Simulation summary

HSE06 + SOC run on Ga0.25In0.75P/InP0.6875As0.3125, (001) orientation, at the in-plane lattice constant of In0.9375Ga0.0625P finished: barrier height for electrons going from the first layer to the second layer = -0.201 eV, barrier height for holes going from the first layer to the second layer = -0.173 eV, calculated bandgap of the first layer = 1.399 eV, calculated bandgap of the second layer = 1.025 eV
a dielectric-dependent hybrid + SOC run on β-Ga0.5Al1.5O3/β-AlGa0.75In0.25O3, (010) orientation, at the in-plane lattice constant of β-AlGa0.75In0.25O3 finished: barrier height for electrons going from the first layer to the second layer = -0.875 eV, calculated bandgap of the first layer = 6.736 eV, calculated bandgap of the second layer = 5.796 eV
HSE06 + SOC run on CdS0.6875Se0.0625Te0.25/GaSb, (110) orientation, at the in-plane lattice constant of GaSb (remark: this method failed a lab check: barrier for electrons) finished: barrier height for electrons going from the first layer to the second layer = 0.583 eV
HSE06 + SOC run on GaSb0.8125As0.1875/GaSb, (001) orientation, at the in-plane lattice constant of GaSb finished: barrier height for electrons going from the first layer to the second layer = 0.244 eV, barrier height for holes going from the first layer to the second layer = -0.026 eV, calculated bandgap of the first layer = 0.371 eV, calculated bandgap of the second layer = 0.589 eV
HSE06 + SOC run on In0.25Al0.75As0.4375P0.5625/GaAs on GaAs(001) finished: barrier height for electrons going from the first layer to the second layer = -0.070 eV, barrier height for holes going from the first layer to the second layer = -0.643 eV, calculated bandgap of the first layer = 2.017 eV, calculated bandgap of the second layer = 1.304 eV
a dielectric-dependent hybrid + SOC run on BiLuO3/BaTi0.25Zr0.75O3, (001) orientation, at the in-plane lattice constant of BaTi0.25Zr0.75O3 (remark: this method failed a lab check: barrier for electrons) finished: barrier height for electrons going from the first layer to the second layer = -0.366 eV
HSE06 + SOC run on In0.5625Ga0.4375As0.5Sb0.5/GaSb, (110) orientation, at the in-plane lattice constant of GaSb finished: barrier height for electrons going from the first layer to the second layer = 0.548 eV, barrier height for holes going from the first layer to the second layer = -0.243 eV, calculated bandgap of the first layer = 0.288 eV, calculated bandgap of the second layer = 0.593 eV
HSE06 + SOC run on AlSb0.25As0.75/Ge, (110) orientation, at the in-plane lattice constant of ZnSe0.9375Te0.0625 (remark: this method failed a lab check: barrier for electrons) finished: barrier height for electrons going from the first layer to the second layer = 0.079 eV
HSE06 + SOC run on CdSe0.5S0.5/Hg0.25Zn0.625Cd0.125S0.5Te0.5, (110) orientation, at the in-plane lattice constant of InP finished: barrier height for electrons going from the first layer to the second layer = 0.287 eV, barrier height for holes going from the first layer to the second layer = -0.665 eV, calculated bandgap of the first layer = 1.670 eV, calculated bandgap of the second layer = 1.292 eV
a dielectric-dependent hybrid + SOC run on β-Al1.5In0.25Ga0.25O3/β-AlGa0.5In0.5O3, (010) orientation, at the in-plane lattice constant of β-Ga2O3 finished: barrier height for electrons going from the first layer to the second layer = -0.911 eV, calculated bandgap of the first layer = 6.176 eV, calculated bandgap of the second layer = 5.138 eV
HSE06 + SOC run on ZnTe/CdS0.4375Se0.1875Te0.375 on ZnTe(001) finished: barrier height for electrons going from the first layer to the second layer = -1.170 eV, barrier height for holes going from the first layer to the second layer = 0.407 eV, calculated bandgap of the first layer = 1.989 eV, calculated bandgap of the second layer = 1.226 eV
a dielectric-dependent hybrid + SOC run on Ba0.5Pb0.5Hf0.75Sn0.25O3/Pb0.5Sr0.5SnO3, (001) orientation, at the in-plane lattice constant of NdScO3 (remark: this method failed a lab check: barrier for electrons) finished: barrier height for electrons going from the first layer to the second layer = -0.724 eV
HSE06 + SOC run on InP/In0.5Al0.125Ga0.375As, (001) orientation, at the in-plane lattice constant of InP finished: barrier height for electrons going from the first layer to the second layer = -0.182 eV, barrier height for holes going from the first layer to the second layer = -0.377 eV, calculated bandgap of the first layer = 1.384 eV, calculated bandgap of the second layer = 0.825 eV
HSE06 + SOC run on GaSb0.625As0.375/Al0.3125In0.6875As, (001) orientation, at the in-plane lattice constant of InP finished: barrier height for electrons going from the first layer to the second layer = -0.254 eV, barrier height for holes going from the first layer to the second layer = 0.610 eV, calculated bandgap of the first layer = 0.648 eV, calculated bandgap of the second layer = 1.003 eV
a dielectric-dependent hybrid + SOC run on BaTi0.5Hf0.5O3/Ba0.5Sr0.5Zr0.5Sn0.5O3, (001) orientation, at the in-plane lattice constant of BaTi0.5Hf0.5O3 (remark: this method failed a lab check: barrier for electrons) finished: barrier height for electrons going from the first layer to the second layer = 1.907 eV
HSE06 + SOC run on Ga0.125Al0.875Sb/InSb0.25As0.75, (001) orientation, at the in-plane lattice constant of Ga0.125Al0.875Sb finished: barrier height for electrons going from the first layer to the second layer = -1.377 eV, barrier height for holes going from the first layer to the second layer = -0.037 eV, calculated bandgap of the first layer = 1.470 eV, calculated bandgap of the second layer = 0.056 eV